According to r2SCAN, Pd substituting for Cr (12-fold site) in Cr (space group Pm-3n) (1 in 32) has an energy of substitution of 0.60 eV.